According to DFT-HSE06, SrZrPd2 (P4/mmm) has a minimum optical phonon frequency ω$_{min}$ at the Γ point (imaginary modes negative) of 59.42 cm⁻¹.